First-principles data

According to harmonic transition-state theory on RPBE//rev-vdW-DF2, the decomposition of surface-bound BN(CH3)2 to surface-bound N(CH3)2 and boron adatom on Mo(111) has a decadic logarithm of the forward rate coefficient in s⁻¹ at 200 °C of 3.2, a decadic logarithm of the forward rate coefficient in s⁻¹ at 300 °C of 5.0 and a decadic logarithm of the forward rate coefficient in s⁻¹ at 400 °C of 6.2. At the harmonic transition-state theory on RPBE//rev-vdW-DF2 level, the decomposition of surface-bound CH2CHC to surface-bound CHCHC and hydrogen adatom on Ir(211) shows a decadic logarithm of the forward rate coefficient in s⁻¹ at 200 °C of 11.5, a decadic logarithm of the forward rate coefficient in s⁻¹ at 300 °C of 11.8, a decadic logarithm of the forward rate coefficient in s⁻¹ at 400 °C of 12.0 and a log10 of the reverse rate constant in s⁻¹ at 300 °C, per site at unit coverages of 5.9. At the harmonic transition-state theory on optB88-vdW//rev-vdW-DF2 level, the reaction Ru(tmm)(CO)3* → Ru(tmm)(CO)2* + CO* on Ru(0001) precovered with 7.5 NH per nm² (1.59 nm² cell, tmm: trimethylenemethane) (remark: the same calculation in rev-vdW-DF2 missed its lab check on clean surfaces' barriers; the barrier may be too high, as the path starts above the reactants' lowest state; an earlier saddle may be higher; may be too fast, as any rise to the separated fragments isn't counted) shows a decadic logarithm of the forward rate coefficient in s⁻¹ at 200 °C of 8.2, a decadic logarithm of the forward rate coefficient in s⁻¹ at 300 °C of 9.2, a decadic logarithm of the forward rate coefficient in s⁻¹ at 400 °C of 9.9 and a log10(sr) at 300 °C, with sr the reactive sticking coefficient without blocking by the layer of 0.0. At the harmonic transition-state theory on RPBE//rev-vdW-DF2 level, the decomposition of surface-bound CH3C(C)CH to surface-bound CH3C(C)C and hydrogen adatom on Rh(111) shows a decadic logarithm of the forward rate coefficient in s⁻¹ at 200 °C of 5.8, a decadic logarithm of the forward rate coefficient in s⁻¹ at 300 °C of 7.1, a decadic logarithm of the forward rate coefficient in s⁻¹ at 400 °C of 8.0 and a log10 of the reverse rate constant in s⁻¹ at 300 °C, per site at unit coverages of 8.5. According to harmonic transition-state theory on rev-vdW-DF2, CH2CN* → CH2* + CN* on Si-terminated TaSi2(10-12) (remark: this method missed its lab check on barriers; the surface itself rearranges) has a decadic logarithm of the forward rate coefficient in s⁻¹ at 200 °C of 8.7, a decadic logarithm of the forward rate coefficient in s⁻¹ at 300 °C of 9.5, a decadic logarithm of the forward rate coefficient in s⁻¹ at 400 °C of 10.1 and a log10 of the reverse rate constant in s⁻¹ at 300 °C, per site at unit coverages of 8.8. At the harmonic transition-state theory on RPBE//rev-vdW-DF2 level, the transfer of the acetylacetonate ligand from adsorbed Al(acac)I to the Al/Rh-terminated RhAl(110) surface to give adsorbed AlI (acac: acetylacetonate) (remark: a pose with a barely broken bond is lower) shows a decadic logarithm of the forward rate coefficient in s⁻¹ at 200 °C of -5.8, a decadic logarithm of the forward rate coefficient in s⁻¹ at 300 °C of -2.4 and a decadic logarithm of the forward rate coefficient in s⁻¹ at 400 °C of -0.1.